Computed values

| compound | symmetry | method | plasma frequency [eV] | rms Fermi velocity [×10⁵ m/s] | resistivity times mean free path [×10⁻¹⁶ Ω m²] | lowest plasma frequency [eV] | highest plasma frequency [eV] | resistivity times mean free path along best axis [×10⁻¹⁶ Ω m²] |
|---|---|---|---|---|---|---|---|---|
| orthorhombic LaCoSn<sub>3</sub> | Cmmm | r2SCAN meta-GGA | 3.12 | 4.35 | 25.1 | 1.83 | 3.71 | 18.0 |